[r2SCAN+rVV10 shifted to the HSE06 gap] CaSeO3 (space group P21/c): refractive index at long wavelengths = 1.74, electronic permittivity = 3.03, refractive index at 589 nm = 1.76, birefringence at long wavelengths = 0.121, birefringence at 589 nm = 0.128, Abbe number = 43